Task: estimate the ωB97X-D3(BJ) result for gaseous CH2CN⁻ (singlet, anion of: cyanomethyl radical).
Answer: C-H bond length 1.086 Å, C-C distance 1.391 Å and C-N bond length 1.175 Å

Q: What does ωB97X-D3(BJ) give for gaseous C4H2⁺ (doublet, cation of: butadiyne)?
A: The C-H bond length is 1.076 Å, the shortest C-C bond length is 1.227 Å and the longest C-C bond length is 1.333 Å.

Q: What does r2SCAN give for an extra H atom at the dangling bond of a C atom bound to three Si atoms near the interface of SiO2 on the (0001) and (000-1) faces of 4H-SiC (0.9 Å into the 4H-SiC from interface 2, the C face, (000-1), of 4H-SiC against SiO2) (remark: one site in one model; this method missed its lab check)?
A: The C-H bond length (charge state 0) is 1.095 Å, the harmonic C-H stretch wavenumber (charge state 0) is 3048 cm-1, the anharmonic C-H stretch wavenumber (charge state 0) is 2930 cm-1, the harmonic C-D stretch wavenumber (charge state 0) is 2238 cm-1 and the anharmonic C-D stretch wavenumber (charge state 0) is 2174 cm-1.

Q: What does ωB97X-D3(BJ) give for gaseous HC3N (name: cyanoacetylene)?
A: The C-H bond length is 1.067 Å, the shortest C-C bond length is 1.197 Å, the longest C-C bond length is 1.386 Å and the C-N bond length is 1.151 Å.